First-principles data

* ordered Ta$_{0.8}$Nb$_{0.2}$C (R$\bar{3}$m), -1% uniaxial strain along [0001]: DFT (PBE) density of states within about 0.2 eV of the Fermi level 0.355 states/eV per atom, energy relative to the unstrained cell 1.550 meV/atom, uniaxial stress, positive in tension -4.427 GPa
* wurtzite magnesium monosulfide (P6$_{3}$mc), started as Cmc21: TPSS (remark: doubtful: it includes the strain energy of another functional's geometry) energy relative to the rocksalt structure 66.99 meV/atom
* Cu$_{3}$In (P$\bar{3}$m1), at 2 GPa: PW91 mean Fermi velocity 8.582 10⁵ m/s
* ZnC$_{2}$S$_{4}$ (P2$_{1}$/c), -1.5% uniaxial strain along [001]: r2SCAN+D3(BJ) (remark: doubtful: the gap is so narrow that the bands may be crossed or inverted) calculated band gap 0.10 eV
* HfSSe, sheet: HSE03 (remark: doubtful: the result may owe much to the strain of another method's geometry) calculated smallest direct gap 1.278 eV
* Ta2NbTiN4 (P3m1), +1% biaxial strain in the (0001) plane, other dimensions held: DFT (PBEsol) density of states within about 0.4 eV of the Fermi level 0.317 states/eV per atom, energy relative to the unstrained cell 5.261 meV/atom, mean in-plane stress, positive in tension 8.002 GPa
* BaCdOS (Cmcm): DFT (PBEsol) mean electron mass 0.23 m_e
* WRu$_{2}$Co (P4/mmm): DFT (PBE) volume 13.5 Å³/atom
* Hg$_{2}$Zn$_{2}$SeTe$_{3}$ (Pm), -2% biaxial strain in the (001) plane: DFT (PBE) longest distance from Zn to its first shell of neighbours 2.724 Å, strain normal to the (001) plane 1.400 %
* CdI2-type rhodium ditelluride: rVV10 lattice constant a 3.992 Å, lattice constant c 5.554 Å, density 7.758 g/cm³, mean distance to the nearest neighbour 2.701 Å; vs expt.: a = 3.92 Å (CdI2 type, high-temperature phase), density = 8.26 g/cm³ (X-ray density)
* FeNiO$_{3}$ (R$\bar{3}$): DFT (PBE) lattice constant a 4.872 Å, lattice constant c 13.43 Å, density 5.867 g/cm³, mean distance to the nearest neighbour 1.898 Å
* nickel (Fm$\bar{3}$m): DFT (PBE) density of states within about 0.2 eV of the Fermi level 1.700 states/eV per atom, mean Fermi velocity 2.770 10⁵ m/s, spin polarisation near the Fermi level -79.84 %, shear modulus (Hill average) 93.19 GPa, Young's modulus (Hill average) 241.2 GPa, elastic constant C11 273.0 GPa; vs expt.: shear modulus = 75 GPa (fcc), Young's modulus = 214 GPa (fcc), C11 = 250 GPa (single crystal, 298 K, demagnetised)
* ordered Mg$_{0.6}$Zn$_{0.4}$O (C2/m), -1.5% uniaxial strain along [001]: DFT (PBEsol) energy relative to the unstrained cell 2.009 meV/atom, uniaxial stress, positive in tension -4.260 GPa
* CdSnS2 (P4mm), at 0.5 GPa: rev-vdW-DF2 change in volume -2.091 %
* HfTiC (R3m): optB86b-vdW density of states within about 0.2 eV of the Fermi level 0.590 states/eV per atom, mean Fermi velocity 3.213 10⁵ m/s
* Cs2PdI6 (Fm-3m): DFT (PBE) volume 45.2 Å³/atom
* AuAl$_{4}$ (Ccce): PET-OMat-S (machine-learned potential) energy of formation -0.13 eV/atom
* Ba$_{4}$Hf$_{3}$ZrS$_{12}$ (P$\bar{1}$): DFT (r2SCAN) lattice constant a 7.012 Å, lattice constant b 7.064 Å, lattice constant c 9.965 Å, density 5.250 g/cm³, mean distance to the nearest neighbour 2.650 Å, shortest distance from Ba to its first shell of neighbours 3.165 Å
* Mg2CdSnO4 (Pmm2): vdW-DF volume 18.6 Å³/atom
* Cd4S3Se (Pm): DFT (PBE) calculated smallest direct gap 0.947 eV
* VI2 (P-3m1): LDA+U (remark: doubtful) mean electron mass 1.25 m_e
* ZnPbS$_{2}$ (P4mm): DFT-LDA (remark: doubtful) density of states within about 0.2 eV of the Fermi level 0.144 states/eV per atom
* Ba$_{2}$TiTaO$_{6}$ (P4/mmm): PET-OMat-S (machine-learned potential) volume 13.7 Å³/atom
* GeY2Sb2Te7 (P3m1): rev-vdW-DF2 energy of formation -0.65 eV/atom